compound  symmetry  method  high-frequency dielectric constant  ionic contribution to the dielectric constant  optical refractive index  birefringence magnitude  below-gap reflectance  clamped-ion polarisability [Å³ per formula unit]
Ba2SiSe2S2  P2_1/m  r2SCAN and r2SCAN+rVV10  4.81  5.72  2.19  0.050  0.140  26.5